Calculated properties

[PBEsol] AgLaOSe (P4/nmm, tetragonal): E_f = -2.03 eV per atom
[LDA] MoReS6Ta (Cm, monoclinic) (remark: doubtful: it includes the strain energy of another functional's geometry): E_f = -1.15 eV per atom
[optB88-vdW] N7Nb3Ta4 (P-6m2, hexagonal): E_f = -1.36 eV per atom
[PBEsol] ordered CaSnSe0.5S1.5 (I4/mmm, tetragonal): E_f = -1.31 eV per atom
[r2SCAN] ordered Cd0.8Zn0.2Se0.4S0.6 (P1, triclinic): E_f = -0.80 eV per atom
[r2SCAN] AlNNiSc (P4/nmm, tetragonal): E_f = -1.06 eV per atom
[MACE-MPA-0 (machine-learned potential)] ZnHgBa4Cu2O8 (I4/mmm): E_f = -1.81 eV per atom
[MACE-MPA-0 (machine-learned potential)] ordered MnAl0.75Ga2.25 (P2/m, monoclinic): E_f = -0.19 eV per atom
[WC] ordered Li2Ba0.5Sr0.5O2 (C2/m, monoclinic) (remark: doubtful: it includes the strain energy of another functional's geometry): E_f = -2.07 eV per atom
[SCAN+rVV10] Co6NbTa6 (R-3m, rhombohedral) (remark: doubtful: it includes the strain energy of another functional's geometry): E_f = -0.18 eV per atom
[HSE06] Bi6Ce2LaSn3 (C2/m, monoclinic) (remark: doubtful: it includes the strain energy of another functional's geometry): E_f = -0.50 eV per atom
[r2SCAN] ordered ZnSn0.25Si0.75P2 (C2, monoclinic): E_f = -0.35 eV per atom
[r2SCAN] Co3NiSn6Y (Cm, monoclinic): E_f = -0.17 eV per atom
[PBEsol] GaTiZnZr (I-4m2, tetragonal): E_f = -0.41 eV per atom
[PET-OMat-S+D3(BJ) (machine-learned potential)] ordered Zn0.4Hg0.6Se0.2Te0.8 (C2, monoclinic): E_f = -0.23 eV per atom
[vdW-DF-cx] CuO3PbSr (C2/c, monoclinic) (remark: doubtful: it includes the strain energy of another functional's geometry): E_f = -1.76 eV per atom
[HSE06] Ag2BeSe4Si (I-4, tetragonal): E_f = -0.52 eV per atom
[SevenNet-l3i5 (machine-learned potential)] BaMnP2Se8 (P-3, trigonal): E_f = -0.47 eV per atom
[PET-OMAD-S (machine-learned potential)] ordered Cd0.4Zn0.6S0.4Se0.6 (R3m, rhombohedral): E_f = -0.65 eV per atom
[PBEsol] ordered Co6Hf0.5Ti0.5Si4 (P-6m2, hexagonal): E_f = -0.68 eV per atom
[r2SCAN] Ag3Al2Sr (P6/mmm, hexagonal): E_f = -0.23 eV per atom
[MACE-MPA-0 (machine-learned potential)] ordered VSe1.75S0.25 (P3m1, trigonal) (remark: doubtful: it includes the strain energy of another functional's geometry): E_f = -0.71 eV per atom
[PBEsol] Ni2Ru5 (R-3m, rhombohedral): E_f = 0.15 eV per atom
[r2SCAN] Co2Ti3 (P4/mmm, tetragonal): E_f = -0.33 eV per atom